Calculated properties

crystal & symmetry & case & method & density of states within about 0.4 eV of the Fermi level [states/eV per atom] \\
\hline
ZrMoSeTe3 & P3m1 & neutral Zr vacancy, 24-atom cell & r²SCAN+SOC & 0.152 \\
Mg3Y3Au2Cu intermetallic & P31m & - & r²SCAN+D3(BJ)+SOC & 0.707 \\